DFT results

Ga2SnTe (I-42d), temperature: 300, doping: 20 by r2SCAN => Nv*K* for electrons (n = 10²⁰ cm⁻³, T = 300 K) 7.5, best-to-worst-axis S²σ ratio at 300 K, at the electron concentration that maximises the best-axis S²σ 1.1, Nv*K* for holes (p = 10²⁰ cm⁻³, T = 300 K) 1.7, peak σS² along the most favourable axis relative to σS² along the least favourable axis at equal p-type doping (300 K) 1.1
In₂TeSe₄ (I4/m, no. 87), temperature: 300, doping: 20 by r2SCAN => Nv*K* for electrons (n = 10²⁰ cm⁻³, T = 300 K) 3.3, best-to-worst-axis S²σ ratio at 300 K, at the electron concentration that maximises the best-axis S²σ 1.0, Nv*K* for holes (p = 10²⁰ cm⁻³, T = 300 K) 8.7, peak σS² along the most favourable axis relative to σS² along the least favourable axis at equal p-type doping (300 K) 2.1
Sr₃Ga₂As₄ (C2/c, no. 15), temperature: 300, doping: 20 by r2SCAN => Nv*K* for electrons (n = 10²⁰ cm⁻³, T = 300 K) 2.0, best-to-worst-axis S²σ ratio at 300 K, at the electron concentration that maximises the best-axis S²σ 1.3, Nv*K* for holes (p = 10²⁰ cm⁻³, T = 300 K) 0.8, peak σS² along the most favourable axis relative to σS² along the least favourable axis at equal p-type doping (300 K) 3.1
Rb₃AuPb₄ (Pmmn, no. 59), temperature: 300, doping: 20 by r2SCAN => Nv*K* for electrons (n = 10²⁰ cm⁻³, T = 300 K) 2.4, best-to-worst-axis S²σ ratio at 300 K, at the electron concentration that maximises the best-axis S²σ 7.0, Nv*K* for holes (p = 10²⁰ cm⁻³, T = 300 K) 2.7, peak σS² along the most favourable axis relative to σS² along the least favourable axis at equal p-type doping (300 K) 68.5
Ti₄MoC₅ (P6₃/mmc, no. 194), temperature: 300, doping: 20 by r2SCAN => Nv*K* for electrons (n = 10²⁰ cm⁻³, T = 300 K) 14.0, Nv*K* for holes (p = 10²⁰ cm⁻³, T = 300 K) 0.2, two-signed Seebeck coefficient at 300 K 0.0 μV K⁻¹
KZnAs (P6₃/mmc, no. 194), temperature: 300, doping: 20 by r2SCAN => Nv*K* for electrons (n = 10²⁰ cm⁻³, T = 300 K) 1.0, best-to-worst-axis S²σ ratio at 300 K, at the electron concentration that maximises the best-axis S²σ 4.6, Nv*K* for holes (p = 10²⁰ cm⁻³, T = 300 K) 1.9, peak σS² along the most favourable axis relative to σS² along the least favourable axis at equal p-type doping (300 K) 36.1